When an ordered monolayer of the amine C8H19N (R-NH2 → RNH2*, R = octyl) on bare tetragonal SrTiO3(001), SrO-ended (1-molecule cell, 3.3 molecules/nm²) is calculated with r2SCAN+rVV10 on rev-vdW-DF2 geometries (remark: this kind of calculation missed its lab check; such changes were mostly too negative), the vacuum level shift ΔE_vac on coating, excluding band bending is 0.29 eV.

We ran binary-encounter-Bethe (BEB) theory on Hartree-Fock orbitals with an ωB97M-V threshold on gaseous TiCl3(dmp) (name: trichloro(3-dimethylaminopropyl)titanium) (remark: not checked against measurements) and found that its electron-impact ionisation rate coefficient for Maxwellian electrons at kT = 2 eV is 4.3e-16 m³/s, its electron-impact ionisation rate coefficient for Maxwellian electrons at kT = 3 eV is 4.1e-15 m³/s, its electron-impact ionisation rate coefficient for Maxwellian electrons at kT = 5 eV is 3e-14 m³/s and its electron-impact ionisation rate coefficient for Maxwellian electrons at kT = 10 eV is 1.7e-13 m³/s.